Formula & Space group & Case & Method & Remark & Result \\
\hline
*NbF$_5$ → *NbF$_4$ + *F on NbSi$_2$(10$\bar{1}$2) (Si-terminated) & - & - & harmonic transition-state theory on r2SCAN+rVV10//rev-vdW-DF2 & the same calculation in rev-vdW-DF2 missed its lab check on barriers & log10 of the forward rate constant in s⁻¹ (200 °C) 12.4; log10 of the forward rate constant in s⁻¹ (300 °C) 12.4; log10 of the forward rate constant in s⁻¹ (400 °C) 12.5; log10 of the backward rate constant in s⁻¹ (300 °C, per site at unit coverages) 5.9; log10 of the reaction probability per collision from the gas (300 °C) 0.0 \\
clean copper (111) surface & - & reaction Ru(tmm)(CO)3 → Ru(tmm)(CO)2* + CO* (Ru(tmm)(CO)3 = tricarbonyl(trimethylenemethane)ruthenium) at a full inhibitor layer of methanethiol (bound by MeSH → CH3S* + ½ H2; 6.1 per nm²), less one molecule per cell,, A = 1.48 nm² per cell & r2SCAN+rVV10 & not checked against measurements; a spectator ligand has slipped on or left its metal; the inhibitors move aside, over an unknown barrier & reaction energy (from the separated reactants to the adsorbed products) 0.52 eV \\
Ru & P6$_3$/mmc & impurity-diffusion jump of one palladium atom into a neighboring ruthenium vacancy, hop length 2.7 Å, hop vector (1, 1, 0) in units of the lattice vectors a, b, c & PBEsol + a wind-force scattering model & the same calculation in r2SCAN missed its lab check; its sign is often wrong in transition metals & electron-wind coefficient K, the wind's effective charge times the resistivity (negative if pushed along the electron flow) (current along the jump) -34 μΩ cm \\
amorphous InGaZnO$_4$ with a low mass density of 5.24 g cm⁻³ & - & In atom (bonded to 6 O; 3.68 Å from the defect) at interstitial H (charge -1; as H on metal; nearest metals In at 1.8 Å, Zn at 2.0 Å, Zn at 2.4 Å, Zn at 2.5 Å and In at 3.2 Å) & r2SCAN & such values missed their lab check, which had only other elements; a learned potential made the glass; usually not the lowest form at this charge & quadrupole coupling C_Q of ¹¹⁵In -153 MHz; field-gradient asymmetry η 0.69 \\
A15 V3Sb & Pm-3n & r2SCAN structure & HSE06 & this method found a gap on its coarse mesh, which may be false & product ρλ of resistivity and mean free path (constant mean free path) 46.7 ×10⁻¹⁶ Ω m² \\
gaseous Mo(OMe)4 & - & name: tetramethoxomolybdenum & ωB97M-V without VV10//ωB97X-D3(BJ) & not checked against measurements; a ground state's spin is unsure & mean static electronic polarizability 18.0 Å³ \\
N + Si system (two neutral atoms in free space) & - & lowest state found, E(AB) − E(A) − E(B) & scalar-relativistic PBE0 & not checked against measurements & interaction energy (0.9 Å apart) 37.78 eV; interaction energy (1 Å apart) 19.97 eV; interaction energy (1.1 Å apart) 8.762 eV; interaction energy (1.2 Å apart) 2.055 eV; interaction energy (1.3 Å apart) -1.719 eV; interaction energy (1.4 Å apart) -3.633 eV \\
TiN & Fm$\bar{3}$m & close-packed ledge of type B (triangular microfacet) on the (111) surface, N-terminated,, unreconstructed single-layer step, vicinal (221) surface, terrace width 8.6 Å, second most stable edge termination in PBEsol at mid-range chemical potentials, lowest-coordinated atom N (CN 2), 0.33 excess N atoms per period relative to bulk and terraces & RPBE on rescaled PBEsol geometries & such dipoles came out smaller than the few measured ones & step dipole moment per period (positive if it lowers the work function) -0.214 D \\
Σ3 (110) twist grain boundary in CsCl-type NiAl & - & - & r2SCAN & - & radius of the largest interstitial hole, to the nearest nucleus 1.81 Å \\
Ti(OiPr)4 adsorbed on hydroxylated monoclinic HfO2(-111), with 2.3 terminal OH, 2.3 bridging OH and 2.3 H2O per nm² & - & molecular adsorption, coverage 0.57 nm⁻² & ωB97M-V//r2SCAN+rVV10 & not checked against measurements; a bond of the surface opens & adsorption energy (negative if bound) -2.70 eV \\
CrH⁻ → H⁻ + Cr (gas phase) & - & - & ωB97M-V//ωB97X-D3(BJ) & not checked against measurements; a ground state's spin is unsure; spin-contaminated & dissociation energy at 0 K 1.95 eV \\
CHCCHCCH* → CHCCH* + CHC* on Mo(321) & - & - & harmonic transition-state theory on RPBE//rev-vdW-DF2 & - & log10 of the forward rate constant in s⁻¹ (200 °C) 3.3; log10 of the forward rate constant in s⁻¹ (300 °C) 5.1; log10 of the forward rate constant in s⁻¹ (400 °C) 6.3; log10 of the backward rate constant in s⁻¹ (300 °C, per site at unit coverages) -0.5 \\
elementary step Al(N(CH$_3$)$_2$)(C$_2$H$_5$)* → N(CH$_3$)$_2$* + Al(C$_2$H$_5$)* on Al$_3$Ta(110) with Al termination & - & - & rev-vdW-DF2 & this method puts whole depositions too far uphill & reaction energy (each species adsorbed separately) 0.52 eV \\
Ir & Fm-3m & in shear on (001) along [100], other stresses relaxed & r2SCAN & past the first instability in r2SCAN & shortest Ir-Ir distance (among the unstrained crystal's neighbours, at the highest stress) 2.59 Å; longest Ir-Ir distance (among the unstrained crystal's neighbours, at the highest stress) 2.97 Å \\
the gas-phase dissociative electron attachment e⁻ + GeBr2I2 → GeBr2I + I⁻ & - & - & r2SCAN-D4//ωB97X-D3(BJ) & not checked against measurements & thermochemical threshold energy at 0 K -0.75 eV \\
amorphous In-Ga-Zn-O (In:Ga:Zn = 5:1:6) & - & Zn atom (bonded to 4 O; 3.45 Å from the defect) at an O vacancy holding one H (charge -1; as H on metal; the missing O was bonded to 1 In and 3 Zn; nearest metals Zn at 1.6 Å, Zn at 1.8 Å, In at 2.0 Å, Zn at 2.2 Å and Zn at 3.1 Å) & LAK on r2SCAN geometries & such values missed their lab check; a learned potential made the glass; it may ionize in a larger cell; metals trap two of the electrons, and in HSE06 such forms are almost never as stable as charge +1; the sign means little, as η is near 1 & quadrupole coupling C_Q of ⁶⁷Zn -12.2 MHz \\